| crystal | space group | system | theory | remark | result |
|---|---|---|---|---|---|
| magnesium chromate | Cmcm | P on the Cr site (P_Cr), in equilibrium with the phases into which the crystal would decompose | r²SCAN with HSE06 band edges | further charges may be stable | defect formation energy with E_F halfway between the VBM and CBM 1.63 eV |
| Bi12TiO20 | I23 | (110) surface, ending in half a plane of Bi over 3 O | r2SCAN | - | E_surf 0.55 J/m2 |
| Sr2NbMoO6(100) surface | C2/m | Sr2O2-terminated, with 2 O beneath, from the bulk band edges | HSE06 | - | E_vac − E_CBM 0.82 eV |
| SrIn2Se4 | Fddd | Nd on Sr's site, site 8a at 0.12 0.12 0.12, in the growth that favours it most | r²SCAN+rVV10 with HSE06 band edges | further charges may be stable | ΔE_f(q = +1) with the Fermi energy at the VBM -1.24 eV; ΔE_f(q = -1) with the Fermi energy at the VBM 4.14 eV |
| Zr5Pb3Sb | P63/mcm | (10-10) surface, ending in Pb over Zr | r2SCAN | - | E_surf 1.27 J/m2 |
| SrZr(BO3)2(0001) surface | R-3 | terminated by half a plane of Sr, with BO3 beneath | r2SCAN | - | E_surf 0.87 J/m2 |
| Nb4Co4Si7(101) surface | I4/mmm | terminated by NbSi2 (out of NbSi3), with 2 Co beneath | r2SCAN | - | E_vac − E_F 4.60 eV |
| Sc2Ni3Pt3(001) surface | Pmmm | NiPt-terminated, with ScPt beneath | r2SCAN | - | E_vac − E_F 4.74 eV |
| orthorhombic LaInO3 | Pnma | La on In's site | r²SCAN with HSE06 band edges | - | (0/+) level relative to the valence band maximum 0.50 eV; (0/+) level's depth below the conduction band minimum 3.80 eV |
| Co7Ni | Fm-3m | (110) surface, ending in Co3Ni over 4 Co | r2SCAN | - | E_vac − E_F 4.43 eV |
| Ta4Co5As5 | I-4 | O on the As site (O_As), site 2c at 0 0.5 0.25 | HSE06 | - | (0/+) level relative to the valence band maximum 0.61 eV; (0/+) level's depth below the conduction band minimum 1.27 eV; (-/0) level relative to the valence band maximum 0.83 eV; (-/0) level's depth below the conduction band minimum 1.06 eV; (2-/-) level relative to the valence band maximum 1.66 eV; (2-/-) level's depth below the conduction band minimum 0.22 eV |
| ordered Mg0.25Cd0.5Zn0.25Te(001) surface | I-4 | terminated by Cd (out of MgCd), with 2 Te beneath, from the bulk band edges | HSE06 | - | E_vac − E_CBM 3.48 eV |
| diamond cubic Si | Fd-3m | Zn on Si's site next to Zn on Si's site | r2SCAN | - | (-/0) level relative to the valence band maximum 0.20 eV; (2-/-) level relative to the valence band maximum 0.47 eV |
| Ni5O4(AsO4)2(110) surface | C2/m | terminated by half a plane of Ni, with O beneath | r2SCAN | - | isotropic surface stress f (tensile positive) 0.0 N/m |
| Ca5Si3 | I4/mcm | (101) surface, ending in Ca over Ca and Si | r2SCAN | - | E_vac − E_F 2.57 eV |
| BeCN2 | I-4m2 | Fe on the Be site (Fe_Be), in equilibrium with the phases into which the crystal would decompose | r²SCAN with HSE06 band edges | further charges may be stable | ΔE_f(q = +1) with the Fermi energy at the VBM -0.17 eV; ΔE_f(q = 0) with the Fermi energy at the VBM 1.11 eV; ΔE_f(q = -1) with the Fermi energy at the VBM 4.54 eV; ΔE_f(q = -2) with the Fermi energy at the VBM 9.27 eV; ΔE_f(q = -3) with the Fermi energy at the VBM 14.10 eV |